## beta-silicon carbide, Nb$_\text{C}$ center, charge +1, Nb relaxed off the site, no free-carrier scattering, 1e20 defects/cm³
r2SCAN + T-matrix and Boltzmann transport results
remark: this method missed its lab check on dopants that give free carriers; the defect's scattering is probably a little low; may not be converged in the phonon mesh
reduction of the lattice thermal conductivity at 300 K: 67 %
added thermal resistivity at 300 K: 4.1 m K/kW

## diamond cubic Si (Fd-3m), Mg on Si's site, charge -2, no free-carrier scattering, 1e20 defects/cm³
PBEsol (partly with r2SCAN force constants) + T-matrix and Boltzmann transport results
remark: the same calculation in r2SCAN missed its lab check on dopants that give free carriers
reduction of the lattice thermal conductivity at 300 K: 47 %
added thermal resistivity at 300 K: 6.7 m K/kW

## alpha-alumina, Re$_\text{Al}$ center, charge +1, 3 unpaired electrons, no free-carrier scattering, 1e20 defects/cm³, averaged over directions
PBEsol (partly with r2SCAN force constants) + T-matrix and Boltzmann transport results
remark: the same calculation in r2SCAN missed its lab check on dopants that give free carriers; the defect's scattering is probably a little low; leaves out scattering by the defect's spin or reorientation; may not be converged in the phonon mesh
reduction of the lattice thermal conductivity at 300 K: 34 %
added thermal resistivity at 300 K: 14 m K/kW

## c-boron nitride, O$_\text{i}$ center, charge -2, no free-carrier scattering, 1e20 defects/cm³
HSE06 (partly with r2SCAN force constants) + T-matrix and Boltzmann transport results
remark: the same calculation in r2SCAN missed its lab check on dopants that give free carriers; the defect's scattering is probably a little low
reduction of the lattice thermal conductivity at 300 K: 64 %
added thermal resistivity at 300 K: 1.9 m K/kW

## c-indium oxide, Fe$_\text{i}$ center, charge +3, 5 unpaired electrons, no free-carrier scattering, 1e20 defects/cm³
r2SCAN + T-matrix and Boltzmann transport results
remark: this method missed its lab check on dopants that give free carriers; the defect's scattering is probably a little low; leaves out scattering by the defect's spin or reorientation
reduction of the lattice thermal conductivity at 300 K: 50 %
added thermal resistivity at 300 K: 76 m K/kW

## zinc-blende GaAs (F-43m), Ba on Ga's site, charge -1, Ba relaxed off the site, no free-carrier scattering, 1e20 defects/cm³
HSE06 (partly with r2SCAN force constants) + T-matrix and Boltzmann transport results
remark: the same calculation in r2SCAN missed its lab check on dopants that give free carriers; the defect's scattering is probably a little low; from a small supercell, whose images affect the defect strongly; rough, as an atom is too loosely held to be harmonic
reduction of the lattice thermal conductivity at 300 K: 67 %
added thermal resistivity at 300 K: 45 m K/kW

## zinc-blende aluminum phosphide, Sb$_\text{P}$ center, neutral, 1e20 defects/cm³
r2SCAN + T-matrix and Boltzmann transport results
remark: this method missed its lab check
reduction of the lattice thermal conductivity at 300 K: 57 %
added thermal resistivity at 300 K: 13 m K/kW

## ZnInGaO4 (R3m), Sb on Zn's site, ordered model, charge +1, no free-carrier scattering, 1e20 defects/cm³, averaged over directions
r2SCAN + T-matrix and Boltzmann transport results
remark: this method missed its lab check on dopants that give free carriers; the defect's scattering is probably a little low; the real, disordered material conducts heat much less well; probably a little high, from the phonon mesh
reduction of the lattice thermal conductivity at 300 K: 49 %
added thermal resistivity at 300 K: 39 m K/kW

## wurtzite gallium nitride, S$_\text{N}$ center, charge +1, no free-carrier scattering, 1e20 defects/cm³, averaged over directions
PBEsol (partly with r2SCAN force constants) + T-matrix and Boltzmann transport results
remark: the same calculation in r2SCAN missed its lab check on dopants that give free carriers; the defect's scattering is probably a little low
reduction of the lattice thermal conductivity at 300 K: 33 %
added thermal resistivity at 300 K: 2.2 m K/kW

## C (Fd-3m), Cu on C's site, neutral, 3 unpaired electrons, 1e20 defects/cm³
HSE06 (partly with r2SCAN force constants) + T-matrix and Boltzmann transport results
remark: the same calculation in r2SCAN missed its lab check; leaves out scattering by the defect's spin or reorientation; from a small supercell, whose images affect the defect strongly
reduction of the lattice thermal conductivity at 300 K: 75 %
added thermal resistivity at 300 K: 1.2 m K/kW

## zinc-blende boron phosphide, S$_\text{P}$ center, charge +1, no free-carrier scattering, 1e20 defects/cm³
HSE06 (partly with r2SCAN force constants) + T-matrix and Boltzmann transport results
remark: the same calculation in r2SCAN missed its lab check on dopants that give free carriers
reduction of the lattice thermal conductivity at 300 K: 4.6 %
added thermal resistivity at 300 K: 0.091 m K/kW

## cubic BAs (F-43m), O on As's site, charge +1, O relaxed off the site, no free-carrier scattering, 1e20 defects/cm³
HSE06 (partly with r2SCAN force constants) + T-matrix and Boltzmann transport results
remark: the same calculation in r2SCAN missed its lab check on dopants that give free carriers; from a small supercell, whose images affect the defect strongly
reduction of the lattice thermal conductivity at 300 K: 94 %
added thermal resistivity at 300 K: 8.9 m K/kW

## β-silicon nitride, O$_\text{N}$ center, 2c (on the threefold axis) N site, charge +1, no free-carrier scattering, 1e20 defects/cm³, averaged over directions
HSE06 (partly with r2SCAN force constants) + T-matrix and Boltzmann transport results
remark: the same calculation in r2SCAN missed its lab check on dopants that give free carriers; the defect's scattering is probably a little low; this method makes the pure crystal's conductivity far too high; a defect's relative effect may be much too large
reduction of the lattice thermal conductivity at 300 K: 8.8 %

## zinc-blende gallium phosphide, Zn$_\text{Ga}$ center, charge -1, no free-carrier scattering, 1e20 defects/cm³
PBEsol (partly with r2SCAN force constants) + T-matrix and Boltzmann transport results
remark: the same calculation in r2SCAN missed its lab check on dopants that give free carriers; the defect's scattering is probably a little low
reduction of the lattice thermal conductivity at 300 K: 11 %
added thermal resistivity at 300 K: 1.3 m K/kW

## 2H-aluminum nitride, Ga$_\text{Al}$ center, neutral, 1e20 defects/cm³, averaged over directions
PBEsol (partly with r2SCAN force constants) + T-matrix and Boltzmann transport results
remark: the same calculation in r2SCAN missed its lab check
reduction of the lattice thermal conductivity at 300 K: 46 %
added thermal resistivity at 300 K: 2.7 m K/kW

## β-gallium oxide, Er$_\text{Ga}$ center, octahedral Ga site, neutral, 1e20 defects/cm³, averaged over directions
HSE06 (partly with r2SCAN force constants) + T-matrix and Boltzmann transport results
remark: the same calculation in r2SCAN missed its lab check; probably a little high, from the phonon mesh
reduction of the lattice thermal conductivity at 300 K: 22 %
added thermal resistivity at 300 K: 17 m K/kW

## periclase (magnesium oxide), As$_\text{i}$ center, charge +3, no free-carrier scattering, 1e20 defects/cm³
r2SCAN + T-matrix and Boltzmann transport results
remark: this method missed its lab check on dopants that give free carriers; the defect's scattering is probably a little low
reduction of the lattice thermal conductivity at 300 K: 46 %
added thermal resistivity at 300 K: 16 m K/kW

## zinc-blende aluminum arsenide (F$\bar{4}$3m, #216), C$_\text{As}$ center, charge -1, no free-carrier scattering, 1e20 defects/cm³
PBEsol (partly with r2SCAN force constants) + T-matrix and Boltzmann transport results
remark: the same calculation in r2SCAN missed its lab check on dopants that give free carriers; the defect's scattering is probably a little low
reduction of the lattice thermal conductivity at 300 K: 45 %
added thermal resistivity at 300 K: 12 m K/kW

## zinc-blende indium phosphide, Ge$_\text{P}$ center, charge -1, no free-carrier scattering, 1e20 defects/cm³
PBEsol (partly with r2SCAN force constants) + T-matrix and Boltzmann transport results
remark: the same calculation in r2SCAN missed its lab check on dopants that give free carriers; the defect's scattering is probably a little low
reduction of the lattice thermal conductivity at 300 K: 43 %
added thermal resistivity at 300 K: 15 m K/kW

## rutile GeO2 (P42/mnm), Ga on Ge's site, charge -1, no free-carrier scattering, 1e20 defects/cm³, averaged over directions
HSE06 (partly with r2SCAN force constants) + T-matrix and Boltzmann transport results
remark: the same calculation in r2SCAN missed its lab check on dopants that give free carriers; the defect's scattering is probably a little low
reduction of the lattice thermal conductivity at 300 K: 3.9 %
added thermal resistivity at 300 K: 0.78 m K/kW